Calculated properties

[HSE06+SOC] monoclinic Sc2CaSe4 (space group P2/m), conduction-band electrons: Seebeck coefficient at 900 K and a carrier concentration of 1e+18 cm⁻³ = -632 uV/K, Seebeck coefficient at 900 K and a carrier concentration of 1e+19 cm⁻³ = -434 uV/K, Seebeck coefficient at 900 K and a carrier concentration of 1e+20 cm⁻³ = -246 uV/K, Seebeck coefficient at 900 K and a carrier concentration of 1e+21 cm⁻³ = -102 uV/K
[r2SCAN+SOC] Ag2CdSiSe2S2 (space group Fmm2) (remark: The undoped crystal's own electrons and holes change the coefficient by 10 μV/K or more up to 10¹⁸ per cm³ at 900 K, and the second set's often at heavier doping and lower temperature too. Those values hang on the gap, and on giving electrons and holes the same relaxation time. r2SCAN usually makes a gap too narrow. HSE06 gives these bands a gap of 1.54 eV): Seebeck tensor component Saa at 600 K without doping = -261 uV/K, Seebeck tensor component Saa at 900 K without doping = -175 uV/K, Sb (undoped, 600 K) = -665 uV/K, Sb (undoped, 900 K) = -470 uV/K, intrinsic Seebeck coefficient along the c axis at 600 K = -826 uV/K, intrinsic Seebeck coefficient along the c axis at 900 K = -558 uV/K